Computed values

Crystal & Symmetry & Theory & Volume-normalized absorption cross section of a small nanosphere in water (400–700 nm) [μm²/μm³] & Volume-normalized absorption cross section of a small nanosphere in water (700–1350 nm) [μm²/μm³] \\
\hline
monoclinic PRhZr & P2$_1$/m & r2SCAN meta-GGA & 10 & 3.4 \\
hexagonal AsBiHf$_4$P$_2$ & P$\bar{6}$m2 & r2SCAN meta-GGA & 14 & 5.2 \\
tetragonal Rh$_5$ScTi$_4$ & P4/mmm & r2SCAN meta-GGA & 11 & 6.3 \\
AuCu3-type Ge$_3$U & - & r2SCAN meta-GGA & 11 & 4.0 \\
rhombohedral AgAu$_8$Zn$_6$ & R$\bar{3}$ & r2SCAN meta-GGA & 18 & 2.3 \\
tetragonal InMgRh$_4$Zn$_2$ & P4/mmm & r2SCAN meta-GGA & 20 & 7.9 \\
HoFe2Ge2 & I4/mmm & r2SCAN meta-GGA & 18 & 5.7 \\
cubic Ru$_2$TaZn & Fm$\bar{3}$m & r2SCAN meta-GGA & 7.0 & 6.4 \\
rhombohedral Al$_3$HfNi$_4$ & R$\bar{3}$m & r2SCAN meta-GGA & 17 & 7.1 \\
tetragonal GaMg$_2$Rh$_4$Zr & P4/mmm & r2SCAN meta-GGA & 14 & 5.2 \\
monoclinic Ga$_8$MgZn$_2$ & C2/m & r2SCAN meta-GGA & 3.2 & 0.86 \\
tetragonal Pd$_6$SiZn & I4/mmm & r2SCAN meta-GGA & 20 & 5.4 \\
tetragonal MgRu$_4$Sn$_3$ & I4/mmm & r2SCAN meta-GGA & 15 & 10 \\
orthorhombic Ag$_5$PtZn$_6$ & Immm & r2SCAN meta-GGA & 28 & 0.92 \\
Co3Ir & Cmmm & r2SCAN meta-GGA & 12 & 3.8 \\
tetragonal Ag$_2$SnZn$_2$ & P4/mbm & r2SCAN meta-GGA & 8.0 & 1.8 \\
Ba2In2Al & C2/m & r2SCAN meta-GGA & 17 & 6.5 \\
LaIrIn & P-62m & r2SCAN meta-GGA & 15 & 6.0 \\
monoclinic Au$_4$Cu$_2$Pd$_5$ & C2/m & r2SCAN meta-GGA & 20 & 4.4 \\
hexagonal CaCuGe & P$\bar{6}$m2 & r2SCAN meta-GGA & 25 & 7.6 \\
tetragonal Ca$_2$CuSn & P4/mmm & r2SCAN meta-GGA & 29 & 3.6 \\
tetragonal BaMg$_4$Zn$_4$ & P4$_2$/nmc & r2SCAN meta-GGA & 15 & 4.1 \\
monoclinic IrLa$_4$S$_2$Te & P2/m & r²SCAN+rVV10 & 10 & 13 \\
PtHg & P4/mmm & r2SCAN meta-GGA & 20 & 6.3 \\
orthorhombic BaGe$_2$Pt & Cmcm & r2SCAN meta-GGA & 20 & 8.3 \\
orthorhombic AlLuSi & Cmcm & r2SCAN meta-GGA & 11 & 4.2 \\
orthorhombic AlHf$_2$Ti & Pmma & r2SCAN meta-GGA & 15 & 3.9 \\
orthorhombic Au$_2$La$_5$Pt & Pbam & r2SCAN meta-GGA & 30 & 4.4 \\
tetragonal Pd$_2$ScZn & I4/mmm & r2SCAN meta-GGA & 18 & 4.8 \\
trigonal CGe$_6$Zr$_{10}$ & P$\bar{3}$1m & r2SCAN meta-GGA & 12 & 6.1 \\
rhombohedral LaTe$_2$Y & R3m & r²SCAN+rVV10 & 17 & 14 \\
orthorhombic GaPd$_3$Sn$_2$ & Cmcm & r2SCAN meta-GGA & 18 & 5.8 \\